At the MACE-MPA-0 (machine-learned potential) level, HfZrO4 (I41/a) shows a total energy with respect to the P21 structure of 42.15 meV atom⁻¹.